Calculated properties

With r2SCAN+rVV10, we obtain for initially clean Al(100) after adsorption of 0.8 O atoms per nm² (1.27 nm² slab cell) (remark: a rebuilt layer, which a real surface needn't reach; from a provisional projection) an initial-state average ICOHP of the back bonds to Al left unbroken, for surface Al that gains 1 added O neighbours of -2.17 eV and an avg. ICOHP (Al–Al back bonds, intact), after modification, surface Al bound to 1 added O of -1.73 eV.